Computed values

According to LDA, orthorhombic Cu1 P3 Si2 (space group Imm2, No. 44) (remark: doubtful: it includes the strain energy of another functional's geometry) has a formation energy per atom of -0.24 eV/atom.

According to PBEsol+D3, Ag4CuAu3Sb4 (space group I-42m) (remark: doubtful: it includes the strain energy of another functional's geometry) has a formation energy per atom of 0.04 eV/atom.